Simulation summary

crystal	symmetry	case	method	work function φ [eV]
CoIr$_{2}$Mo	I4/mmm, tetragonal	(100) surface plane, 3.8 Å thin film	DFT (PBEsol)	5.02